Calculated properties

Calculations on AlCl3 on OCH3-functionalized α-cristobalite SiO2(101) (4.9 OCH3 per nm²) (adsorbed as the whole molecule, 0.61 per square nanometre) with r2SCAN+rVV10 (remark: at best metastable, as a reacted form is lower in r2SCAN+rVV10) yield a closest bonding distance of adsorbate Al to surface O of 1.88 Å and a largest change in Al-Cl bond length on adsorption of 0.053 Å.
Calculations on the O-site N dopant in low-density a-InGaZnO4 (5.24 g/cc) (oxygen site, original nearest neighbors: Ga 1.91 Å, Zn 1.95 Å, In 2.17 Å) with HSE06 (remark: a learned potential made the glass; not checked against measurements, and a related check on crystals missed; a single hole may be bound too weakly; one site in one model) yield an effective electron correlation energy (U) of 0.69 eV.